DFT results

We ran r²SCAN on a random solid solution of Ir0.25Rh0.75Si [Pnma, #62] and found that its formation energy is -0.8 eV per atom.
When an oxygen-site vacancy in Dion–Jacobson layered perovskite Ta3Ba2CsO10 (Wyckoff site 2h, x = 0.5, y = 0.5, z = 0.1) is calculated with HSE (remark: further charges may be stable), the (2+/+) double donor level above the valence band is 3.34 eV, the (2+/+) double donor level below the conduction band is 0.04 eV, the (+/0) donor level above the valence band is 3.38 eV and the (+/0) donor level below the conduction band is 0.00 eV.